{"compound": "Rb₂Ag₂SnTe₄", "space_group": "Fmm2, no. 42", "method": "r²SCAN+rVV10 shifted to the HSE06 gap", "refractive index in the long-wavelength limit": 2.78, "electronic dielectric constant": 7.75, "optical constant n at 589 nm": 3.76, "static electronic birefringence": 0.409, "optical birefringence at 589 nm": 1.460, "direct absorption edge (α = 1 μm⁻¹) [eV]": 1.67}
{"compound": "RhSbS", "space_group": "Pca21", "method": "r2SCAN meta-GGA", "S 3p orbital occupancy per atom": 4.5, "VBM-referenced center of mass of the occupied S 3p partial DOS [eV]": -3.74}
{"compound": "Rb₂Mg₂BiSb", "space_group": "P4mm, no. 99", "method": "r²SCAN+rVV10", "density of states effective mass for electrons [m₀]": 0.13, "CB effective density of states at 300 K [cm⁻³]": 1.2e+18, "energy of the next conduction band above the lowest one [eV]": 0.04, "effective hole mass [m₀]": 0.57, "m*_DOS,h [m₀]": 2.0, "Nv at 300 K [cm⁻³]": 6.9e+19}
{"compound": "La₄ZrN₄", "space_group": "R-3m, no. 166", "method": "r²SCAN+rVV10", "La 5d orbital occupancy per atom": 1.7, "occupied La 5d band center relative to the Fermi level [eV]": -2.55, "La 4f orbital occupancy per atom": 0.2, "occupied La 4f band center relative to the Fermi level [eV]": -2.47, "Zr 4d orbital occupancy per atom": 2.1, "occupied Zr 4d band center relative to the Fermi level [eV]": -3.55}
{"compound": "Mg₅In₆Bi", "space_group": "Immm, no. 71", "method": "r2SCAN meta-GGA", "mean atomic volume [Å³ per atom]": 23.9}
{"compound": "Sc₂MgCo₂", "space_group": "Immm, no. 71", "method": "r2SCAN meta-GGA", "principal component of the electric field gradient at the scandium site [×10²¹ V/m²]": -1.81, "Sc-site field-gradient asymmetry parameter": 0.27, "Sc quadrupolar coupling constant CQ (absolute value) [MHz]": 9.62, "highest ν_NQR(Sc) [MHz]": 2.05, "principal component of the electric field gradient at the magnesium site [×10²¹ V/m²]": 2.55, "Mg-site field-gradient asymmetry parameter": 0.44}
{"compound": "Y₄RhPt₃", "space_group": "Pmm2, no. 25", "method": "r2SCAN meta-GGA", "Y 4d orbital occupancy per atom": 1.9, "occupied Y 4d band center relative to the Fermi level [eV]": -2.65, "Rh 4d orbital occupancy per atom": 8.5, "occupied Rh 4d band center relative to the Fermi level [eV]": -2.14, "Pt 5d orbital occupancy per atom": 9.0, "occupied Pt 5d band center relative to the Fermi level [eV]": -3.48}
{"compound": "MgPt₆Cu", "space_group": "Fm-3m, no. 225", "method": "r2SCAN meta-GGA", "Bader partial charge averaged over Mg sites [e]": 1.66, "Bader partial charge averaged over Pt sites [e]": -0.36, "Bader partial charge averaged over Cu sites [e]": 0.52}